First-principles data

Compound & Space group & System & Method & Remark & Surface energy [J/m2] \\
\hline
SrZrPI & R3m, #160 & (11$\bar{2}$0) facet, 6.0 Å thick film & PET-MAD-S 1.6 (machine-learned potential) & - & 0.61 \\
MgY3Pd2CuAl2 & Amm2 & (010) surface, 18.5 Å film & HSE06 & doubtful: it includes the strain energy of another functional's geometry & 1.46 \\